Q: What does vdW-DF give for AlBN2 (space group Pmc2_1)?
A: The calculated smallest direct gap is 5.023 eV.

Task: estimate the r2SCAN meta-GGA result for N substituting for O in SrBi2O6 (space group P-31m) (1 in 18) (remark: doubtful: it includes the strain energy of another functional's geometry).
Answer: substitution energy E_sub 4.4 eV

Q: What does DFT-LDA give for MoO11Ta2W (space group R3m) (remark: doubtful)?
A: The hole effective mass mh* harmonically averaged over directions is 2.263 m0.

Task: estimate the DFT (PBE) result for the (001) face of CoGeIrSi (space group P2_1) (9.6 Å thick film).
Answer: average DOS within approximately ±0.2 eV of the Fermi level 0.757 states/eV per atom

Q: What does r2SCAN meta-GGA give for ordered InAs0.6Sb0.4 (space group Cm)?
A: The calculated HOMO-LUMO energy gap ΔEHL is 0.000 eV.

Q: What does DFT (PBE) give for ordered Sn0.5Ge0.5O2 (space group Cmmm)?
A: The calculated energy gap is 0.6 eV.

Task: estimate the rev-vdW-DF2 result for the point defect La_Ta in S4TaW (space group P-6m2) (1 in every 4 substituted).
Answer: average DOS within approximately ±0.4 eV of the Fermi level 0.295 states/eV per atom

Q: What does HSE06@PBE give for a thin (11-20)-oriented layer of ordered Cd0.5Zn0.5S (thickness: approx. 8 Å, indexing: ordered cell)?
A: The calculated smallest direct gap is 3.212 eV.